Calculated properties

| Formula | Case | Method | Remark | Result |
|---|---|---|---|---|
| a single Sn adatom at an A step (with a square microfacet) of Co(0001) | - | RPBE | - | d(Co)_min at the bottom of the step 2.64 Å; Bader net atomic charge at the bottom of the step 0.23 e; Hirshfeld local magnetic moment magnitude at the bottom of the step 0.19 μB |
| amorphous In-Ga-Zn oxide (In:Ga:Zn = 1:3:6) | Zn atom (neighbours O at 1.97, 2.02 and 2.10 Å; H at 1.68 Å; nearest metal Ga at 3.01 Å; 1.68 Å from the defect) at interstitial H (charge -1; as H on metal; nearest metals Zn at 1.7 Å, Ga at 1.9 Å, Ga at 2.8 Å, In at 2.8 Å and Zn at 2.9 Å) | LAK ΔSCF on r2SCAN geometries | not checked against measurements; a learned potential made the glass; usually not the lowest form at this charge; without the cell's charged background, about 0.2 eV higher per unit of positive charge | Zn 2p BE shift vs. mean Zn BE of the defect-free film 0.13 eV |